DFT results

S-on-Si defect in atomic layer 1 (site 1, next to 4 Si atoms) of the Si/amorphous Ti0.33Si0.67 junction, sample 2 by r2SCAN meta-GGA -> volume added by the dopant 5.58 Å³, energy left once the dopant is taken out 0.00071 eV, volume change left once the dopant is taken out, in size 0.23 Å³
Sb-on-Si defect in atomic layer 5 (site 1, next to 4 Si atoms) of the Si/amorphous Ti0.50Si0.50 junction, sample 14 by r²SCAN (VASP, relaxed, k points: 4, spin orbit: False) -> segregation energy from the bulk -0.19 eV, shift of the electron barrier -0.468 eV, volume added by the dopant -3.90 Å³
C-doped W Σ7(123) grain boundary (interstitial site 1) by r2SCAN meta-GGA -> excess volume 0.432 Å, specific resistance 1.700 fΩ m²
As-on-Si defect in atomic layer 3 (site 4, next to 4 Si atoms) of the Si/amorphous Ti0.50Si0.50 junction, sample 14 by r2SCAN meta-GGA -> volume added by the dopant 4.54 Å³, energy left once the dopant is taken out 0.00042 eV, volume change left once the dopant is taken out, in size 0.12 Å³